Crystal  Space group  Functional  Remark  Result
rhombohedral magnesium boride (Mg3B20)  No. 160  r2SCAN  -  volume 9 Å3/atom
orthorhombic MnInO5B  No. 52  r2SCAN+U  -  largest atomic magnetic moment 2.58 Bohr magnetons; saturation magnetisation μ_0M_s 0.43 T; ferromagnetic stabilization energy relative to the lowest competing magnetic order 1 meV per magnetic atom
orthorhombic CrO5P  No. 62  r2SCAN+U  -  heat of formation -2.1 eV per atom
rhombohedral manganese ruthenium silicide (Mn3RuSi)  No. 160  r2SCAN  -  magnetic moment per atom 0.0 μB per atom
VCoB4  R-3m  r2SCAN  -  magnetic moment per atom 0.0 μB per atom
trigonal Zn2NiAs2Br2  No. 164  r2SCAN+rVV10  the magnetic order is undecided  magnetic moment per atom 0.0 μB per atom
monoclinic magnesium gold indium sulfide (MgAuInS2)  No. 11  r2SCAN+rVV10  -  volume 21 Å3/atom
hexagonal manganese tantalum niobium sulfide (MnTaNb2S6)  No. 182  r2SCAN+rVV10  -  magnetic moment per atom 0.4 μB per atom
monoclinic strontium manganese tungsten oxide (SrMnWO6)  No. 11  r2SCAN+U  -  volume 15 Å3/atom
trigonal platinum silicide (PtSi3)  No. 164  r2SCAN  -  volume 18 Å3/atom
monoclinic iron hydride (Fe6H)  No. 12  r2SCAN  -  largest atomic magnetic moment 2.82 Bohr magnetons; saturation magnetisation μ_0M_s 2.53 T; Fermi-level spin polarization magnitude 58 %; ferromagnetic stabilization energy relative to the lowest competing magnetic order 20 meV per magnetic atom
cubic niobium iron antimonide (Nb4Fe5Sb4)  No. 215  r2SCAN  -  largest atomic magnetic moment 2.06 Bohr magnetons; saturation magnetisation μ_0M_s 0.11 T; Fermi-level spin polarization magnitude 11 %